[r2SCAN+rVV10] OH-terminated α-cristobalite SiO₂(101) with 4.9 single Si-OH groups per nm², band of the torsion of OH bonded to Si (one mode per cell) at the reacting site after the step O-SiMe3* + HfCl4 → O-HfCl3* + SiMe3Cl (earlier: SiMe3(NMe2) binds at O-H and loses NMe2 as HNMe2), simulation cell of 1.6 nm² (remark: not checked against measurements; the product may have lower forms): infrared intensity (per cell, field normal to the surface) = 3.5 km/mol
[DFT-PBEsol] β-Si₃N₄(0001) (NH₂: 6.0 nm⁻², NH: 6.0 nm⁻²), band of the Si-N stretch of NH2 bonded to Si (mixed with the motion of the slab's own bonds; 9 modes per cell), simulation cell of 1.5 nm² (remark: not checked against measurements): infrared intensity (per cell, field normal to the surface) = 87 km/mol
[r2SCAN+rVV10] adsorbate-free Si(001)-(2x1), band of the antisymmetric Si-C stretch of C bonded to B and three Si (one mode per cell) at the reacting site after the step BH3(g) → BH2* + H* (at the two atoms of one dimer (bare Si and bare C)), simulation cell of 2.4 nm² (remark: not checked against measurements; the product may have lower forms; less sure, as it couples to atoms that were held): infrared intensity (per cell, field normal to the surface) = 0.0 km/mol
[DFT-PBEsol] pristine Ru(0001), band of the bend of CH bonded to two C and Ru (mixed with the C-C stretch of CH bonded to two C and Ru; the highest in wavenumber of 6 such; 2 modes per cell) at the reacting site before the step C5H5* → C5H4* + H* (earlier: Cp is adsorbed alone), simulation cell of 1.0 nm² (remark: not checked against measurements): infrared intensity (per cell, field normal to the surface) = 0.0 km/mol